Computed values

YAG (Y3Al5O12) (Ia-3d), Li on Al's site, on the 24d site with 4 O neighbours at a mean 1.77 Å
functional: DD-RSH-CAM
remark: a further charge may be stable
highest stable charge state: 3 e
q$_{min}$ (lowest stable charge state): -2 e

normal spinel magnesium aluminum oxide, Nb$_{\mathrm{Mg}}$
functional: DD-RSH-CAM
highest stable charge state: 3 e

rhombohedral Bi2Te3 (R-3m), Zr on Bi's site
functional: HSE06 hybrid DFT
remark: a further charge may be stable; this method missed its lab check
highest stable charge state: 1 e
q$_{min}$ (lowest stable charge state): 0.00 e

indium aluminum phosphide InAl$_{3}$P$_{4}$ (P$\bar{4}$3m, cubic), K$_{\mathrm{In}}$, alloy with ordered site occupancies
functional: r2SCAN with HSE06 band edges
remark: a charge may not be stable; a further charge may be stable
highest stable charge state: 3 e